[HSE06-D3(BJ)//r2SCAN+rVV10] bulk solid AlF₃ in R-3c, etch reaction AlF3(s) + NH3(g) → AlF2(NH2)(g) + HF(g) (remark: only r2SCAN+rVV10 has a lab check's verdict): energy of the overall reaction per atom removed = 3.93 eV
[rev-vdW-DF2//r2SCAN+rVV10] fluorinated α-Al2O3(0001), with 15.3 F per nm², reaction Al* + 3 F* + HCl(g) → Al vacancy + AlF2Cl(g) + HF(g) at a top Al atom (originally bonded to 3 O and 3 F), 1.37 nm² cell (remark: r2SCAN+rVV10 missed its lab check on which materials etch): energy of the overall reaction per atom removed = 4.24 eV
[ωB97M-V//r2SCAN+rVV10] bulk solid HfF₄ in C2/c, etch reaction HfF4(s) + PEt3(g) → HfF4(PEt3)(g) (remark: only r2SCAN+rVV10 has a lab check's verdict): energy of the overall reaction per atom removed = 1.76 eV
[ωB97M-V//r2SCAN+rVV10] LaF₃(0001) surface, reaction La* + 3 F* + 2 CO(g) → La vacancy + LaF3(CO)2(g) at a top La atom (originally bonded to 9 F), 1.33 nm² cell (remark: not checked against measurements): energy of the overall reaction per atom removed = 5.88 eV